Calculations on the point defect P_S (3-fold site) in Ag2S6SbV3 (P31m) (on 1 of 18 sublattice sites) with r2SCAN yield a substitution energy E_sub of 1.34 eV.
With LDA, we obtain for the point defect Br_F (site 1 of 3) in a sheet of F7In3Se (on 1 of 21 sublattice sites) (remark: doubtful) an electron affinity (EA) of 4.74 eV.